First-principles data

Compound  Space group  System  Functional  Remark  Result
β-Ga2O3  -  lithium-for-gallium substitution (Li_Ga), charge 0, spin 1, on the Ga site with 4 O at a mean 1.84 Å, about C1 symmetry, nucleus: Li with 4 O at 1.81 to 1.97 Å, part of the defect, 1.97 Å from the atom with the most spin  r2SCAN on HSE06 geometries  -  isotropic hyperfine constant a(⁷Li) -3.20 MHz; ⁷Li dipolar hyperfine coupling T (A∥ = a_iso + 2T) -1.32 MHz; ⁷Li quadrupolar coupling constant CQ 0.17 MHz; ∫(ρ↑ − ρ↓) dV over the atom's Voronoi cell -0.007 electrons
ZnGaInO4  P2/m, no. 10  lithium–magnesium complex (Li_Zn–Mg_Zn), Ga and Zn ordered in rows, charge 0, spin 1/2, about C1 symmetry, nucleus: Li with 4 O at 1.94 to 2.03 Å, part of the defect, 2.03 Å from the atom with the most spin  HSE06  -  isotropic hyperfine constant a(⁷Li) -2.93 MHz; ⁷Li dipolar hyperfine coupling T (A∥ = a_iso + 2T) 2.53 MHz; ⁷Li quadrupolar coupling constant CQ -0.13 MHz; ∫(ρ↑ − ρ↓) dV over the atom's Voronoi cell -0.005 electrons; spin-up minus spin-down p occupation in the atom's PAW sphere -0.001 electrons
baddeleyite-type HfO2  -  barium–lithium complex (Ba_Hf–Li_i), charge 0, spin 1/2, about C1 symmetry, nucleus: Li with 4 O at 1.82 to 1.96 Å and 3 Hf at 2.63 to 2.72 Å, part of the defect, 2.88 Å from the atom with the most spin  DD-PBE0 on HSE06 geometries  this charge is never the stable one  isotropic hyperfine constant a(⁷Li) -1.48 MHz; ⁷Li dipolar hyperfine coupling T (A∥ = a_iso + 2T) 1.59 MHz; ⁷Li quadrupolar coupling constant CQ -0.26 MHz; ∫(ρ↑ − ρ↓) dV over the atom's Voronoi cell -0.003 electrons
AlN  -  lithium-for-aluminum substitution (Li_Al), charge 0, spin 1, about Cs symmetry, nucleus: Li with 4 N at 1.90 to 2.29 Å, part of the defect, 2.2 Å from the atom with the most spin  DD-PBE0 on HSE06 geometries  -  isotropic hyperfine constant a(⁷Li) -8.51 MHz; ⁷Li dipolar hyperfine coupling T (A∥ = a_iso + 2T) -1.46 MHz; ⁷Li quadrupolar coupling constant CQ 0.43 MHz; ∫(ρ↑ − ρ↓) dV over the atom's Voronoi cell 0.061 electrons